tetragonal NiPt3Cu2 intermetallic in P4/mmm; r2SCAN; calculated Eg 0.00 eV